DFT results

Rhodium substituting for gallium (Rh_Ga) in α-GaN (charge 0, spin 1, about C3v symmetry, nucleus: Ga with 4 N at 1.94 to 1.96 Å, 3.15 Å from the atom with the most spin, mean of 3 alike) was studied in r²SCAN on HSE06 geometries, where its ⁶⁹Ga quadrupole coupling constant equals -3.18 MHz and its spin-up minus spin-down electron count in the atom's Voronoi cell equals 0.000 electrons.